Computed values

compound, symmetry, case, method, remark, result, experimental value
monoclinic KNaCaLu4O8, No. 11, -, HSE06 hybrid DFT, -, calculated direct band gap 5.55 eV, -
triclinic CrV5F24, No. 2, -, PBE0, the magnetic order is undecided, maximum atomic magnetic moment μ_max 1.57 Bohr magnetons; spontaneous magnetization 0.03 T, -
Sc2ON, I41/amd, -, DFT (PBEsol), -, rigidity modulus 149 GPa; E-modulus 360 GPa, -
tetragonal Ga2S3, No. 122, -, "G0W0 from r2SCAN, before the exciton", -, one-shot GW bandgap before subtracting the exciton binding energy 3.15 eV, -
Hg4CdTeS4, I-4, start: HSE06, GW (G0W0 from HSE06), -, calculated energy band gap 0.8 eV, -
beta-B2O3, -, -, PBE0, -, net spin moment 0.0 μB per atom, -
(100)-oriented tetragonal Ir6CuBeGa4 surface, No. 99, -, r2SCAN meta-GGA, -, surface energy 2.0 J m-2, -
(0001)-oriented rhombohedral AlV3O6 surface, No. 148, -, r2SCAN meta-GGA, may be polar, surface energy 1.5 J m-2, -
(001)-oriented tetragonal TiTaC2 surface, No. 141, -, r2SCAN meta-GGA, -, surface energy 1.7 J m-2, -
trigonal Zr2Ta3Hg2C4, No. 164, -, DFT (PBEsol), -, formation energy per atom -0.7 eV per atom, -
tetragonal LaBiO2S, No. 107, -, r2SCAN+rVV10, -, density 7.41 g/cm³; crystal binding energy relative to isolated atoms 5.38 eV per atom, -
ZrCl4, P2/c, -, r2SCAN+rVV10, -, formation energy per atom -2.2 eV per atom, formation enthalpy -982 kJ/mol (298 K)
tetragonal Ag2ZnSiTe4, No. 82, -, r2SCAN meta-GGA, -, V/N 30 Å³/atom, -
hexagonal Ba3GaN3, No. 176, -, HSE06 hybrid DFT, -, calculated direct band gap 1.28 eV; bandgap calculated with spin–orbit coupling (SOC) 1.17 eV, -
(001)-oriented orthorhombic Cu6GaGe surface, No. 25, -, r2SCAN meta-GGA, -, surface energy 1.1 J m-2, -
monoclinic BiInHf2Ti4O16, No. 13, -, G0W0 from r2SCAN, -, bandgap calculated with G0W0 3.15 eV, -
orthorhombic SiCl2, No. 63, -, r2SCAN+rVV10, -, density 1.91 g/cm³; decomposition energy ΔEd (compound minus competing phases) 86 meV per atom; crystal binding energy relative to isolated atoms 3.64 eV per atom, -
cubic Y3Ga3Mo2O12, No. 230, -, r2SCAN meta-GGA, -, rigidity modulus 66 GPa; E-modulus 176 GPa, -
monoclinic Sc7Ge4, No. 12, elements: metals, r2SCAN meta-GGA, -, minimum swap energy ΔE_swap over pairs of unlike atoms 2.19 eV, -
Sr2Ag3Se4, P-3m1, -, r2SCAN meta-GGA, -, rigidity modulus 14 GPa; E-modulus 38 GPa, -
tetragonal Bi2OsO6, No. 136, -, r2SCAN meta-GGA, -, formation energy per atom -1.2 eV per atom, -
tetragonal ZnAs2O4, No. 128, -, HSE06 hybrid DFT, -, calculated energy band gap 2.7 eV, -
(0001)-oriented trigonal NaHfTi2N4 surface, No. 156, -, r2SCAN meta-GGA, -, surface energy 0.9 J m-2, -
triclinic LiHgCdInS4, No. 2, -, HSE06+D3, -, net spin moment 0.0 μB per atom, -